Simulation summary

1. alpha-quartz SiO2 (P3221), C on O's site, charge -1, spin 1/2, about C1 symmetry, nucleus: O with 2 Si at 1.61 to 1.66 Å, 2.77 Å from the atom with the most spin: r2SCAN on HSE06 geometries CQ(¹⁷O) -4.55 MHz, integrated spin magnetization in the atom's Voronoi volume 0.016 electrons
2. monoclinic hafnium(IV) oxide, C_O defect, charge +3, spin 1/2, on the O site with 3 Hf at a mean 2.08 Å, about C1 symmetry, nucleus: O with 4 Hf at 2.12 to 2.28 Å, 2.52 Å from the atom with the most spin: r2SCAN on HSE06 geometries CQ(¹⁷O) -1.02 MHz, integrated spin magnetization in the atom's Voronoi volume 0.025 electrons
3. zircon-type hafnium(IV) silicate, (Vac_O–N_O) defect complex, charge 0, spin 1/2, about Cs symmetry, nucleus: O with 1 Si at 1.63 Å and 2 Hf at 2.14 to 2.22 Å, 3.5 Å from the atom with the most spin, mean of 2 alike: r2SCAN on HSE06 geometries (remark: this charge is never the stable one) CQ(¹⁷O) -2.41 MHz, integrated spin magnetization in the atom's Voronoi volume 0.032 electrons
4. corundum (aluminum(III) oxide), (H_i–Cl_O) defect complex, charge +1, spin 1/2, about C1 symmetry, nucleus: O with 4 Al at 1.78 to 1.97 Å, 2.09 Å from the atom with the most spin: r2SCAN on HSE06 geometries (remark: this charge is never the stable one) CQ(¹⁷O) 1.93 MHz, integrated spin magnetization in the atom's Voronoi volume 0.051 electrons
5. InGaZnO4 (indium gallium zinc oxide) (P2/m, monoclinic), Ir_Ga defect, Ga and Zn ordered in rows, charge +3, spin 1/2, about Cs symmetry, nucleus: O with 1 Ir at 1.92 Å and 3 In at 2.30 to 2.33 Å, 1.92 Å from the atom with the most spin: r2SCAN on HSE06 geometries CQ(¹⁷O) -5.20 MHz, integrated spin magnetization in the atom's Voronoi volume 0.100 electrons
6. monoclinic zirconium(IV) oxide (P2_1/c, monoclinic), Al_Zr defect, charge +1, spin 1, about C1 symmetry, nucleus: O with 3 Zr at 2.03 to 2.21 Å, 2.73 Å from the atom with the most spin: r2SCAN on HSE06 geometries (remark: a lower, rearranged state exists) CQ(¹⁷O) -1.38 MHz, integrated spin magnetization in the atom's Voronoi volume 0.067 electrons